Computed values

Compound	Space group	System	Theory	Remark	Substitution energy E_sub [eV]
tetragonal SrHfO3	I4/mcm	F substituting for O (6-fold site), 1 in 18	SevenNet-0 (machine-learned potential)	-	1.0
trigonal AlAs3Ga2	P3m1, No. 156	Te-on-As substitution (next to 3 Al and 1 Ga), 1 in every 12 substituted	MACE-MPA-0 (machine-learned potential)	-	0.3
orthorhombic AlN3Sc2	Immm, No. 71	Ti-on-Sc substitution, 1 in every 10 substituted	LDA	doubtful: it includes the strain energy of another functional's geometry	0.2
monoclinic ordered Ge0.5Si2.5N4	Pm, No. 6	Al-on-Si substitution (site 4 of 5), 1 in every 10 substituted	PBEsol	-	1.7
hP12-WB2	P63/mmc	Cr substituting for W, 1 in 16	PBEsol	-	-0.1
trigonal Ge5Si	P3m1, No. 156	In-on-Si substitution, 1 in every 4 substituted	PBEsol	-	0.7
Ge2Si5	Imm2	As substituting for Ge (site 4 of 4), 1 in 8	r2SCAN	-	0.5
MnSe	R-3m	Sb substituting for Mn, 1 in 14	r2SCAN	doubtful: it includes the strain energy of another functional's geometry	3.2
InCu7O4	P2/m	N substituting for O (4-fold site), 1 in 8	SevenNet-l3i5 (machine-learned potential)	-	2.5
tetragonal ordered ZnS0.6Se0.4	I-4m2, No. 119	Al-on-Zn substitution (next to 4 S), 1 in every 25 substituted	r2SCAN+D3(BJ)-ATM	doubtful: it includes the strain energy of another functional's geometry	1.2
orthorhombic O2Ti	Pnma, No. 62	Nb-on-Ti substitution, 1 in every 8 substituted	PBEsol	-	1.7
rhombohedral CoNiO6Ti2	R3, No. 146	Al-on-Co substitution, 1 in every 4 substituted	r2SCAN	doubtful: it includes the strain energy of another functional's geometry	-3.7
Ge3Si7	Cm	Ga substituting for Si (site 6 of 7), 1 in 21	PET-MAD-S 1.6 (machine-learned potential)	-	0.1
rhombohedral B3InP2Sb2	R3m, No. 160	Sn-on-In substitution, 1 in every 4 substituted	r2SCAN	-	1.0
tetragonal ordered Sn0.25Si0.25Ge0.5	P-4m2, No. 115	In-on-Sn substitution, 1 in every 8 substituted	PBEsol	doubtful	0.3
monoclinic AlAs3Ga5P3	Pm, No. 6	Te-on-As substitution (site 2 of 3), 1 in every 6 substituted	WC	doubtful: it includes the strain energy of another functional's geometry	1.0